DFT results

| Crystal | Space group | System | Functional | Remark | Result | observed |
|---|---|---|---|---|---|---|
| Al2Te3 | Cc | - | r²SCAN+rVV10 | - | heat of formation -0.52 eV atom⁻¹ | Al2Te3 (phase not stated): formation enthalpy -78 kcal/mol (298 K, combustion microbomb calorimetry) |
| rhombohedral Nd₂Ho₂Ir₃ | R3̄m | - | r²SCAN, with independent particles | - | k_film(193 nm) 2.46; real part of the film's complex refractive index at 193 nm 1.55; layer thickness d (OD = 3, λ = 193 nm) 44 nm | - |
| orthorhombic La₃FeO₆ | Cmc2₁ | - | r²SCANh | the magnetic order is undecided | total magnetic moment per atom 0.50 Bohr magnetons per atom | - |
| ε-Hf₃N₂ | - | - | time-dependent r²SCAN | - | energy loss at the strongest EEL peak by time-dependent density functional theory 20.9 eV | - |
| monoclinic ordered CuBSe₀.₅S₁.₅ | C2 | gap: HSE06, wavelength: 589, thickness: 500 | r²SCAN+rVV10 with independent particles and HSE06's gap, at 589 nm | - | refractive index at 589 nm (for photon energies below the direct gap) 2.90; refractive-index anisotropy Δn at 589 nm (when below the direct energy gap) 0.088 | - |
| Sr2CoScAsO3 | P4/nmm | - | DFT (r2SCAN) | - | calculated band gap 0.00 eV | - |
| tetragonal ordered MgSn₀.₅Ge₀.₅P₂ | I4̄ | - | HSE06 with spin-orbit coupling where it matters, at 300 K | - | HSE06 electron DOS mass 0.62 mₑ | - |
| Sb2TeSe2 | R-3m | - | r²SCAN+rVV10 | - | heat of formation -0.19 eV atom⁻¹ | - |